We ran r²SCAN+rVV10 on tetragonal (P42/nmc) Hf0.5Zr0.5O2 with Y on 6.25% of the cation sites and compensating vacancies on 1.56% of the O sites (clamped to the polar phase's (111) plane at -1% biaxial strain, in its own lowest orientation, one quasi-random Hf15Zr15Y2O63 cell) (remark: the tetragonal cell is distorted, and is tetragonal only on average) and found that its effective coordination number of O is 3.4 and its mean bond length of O is 2.150 Å.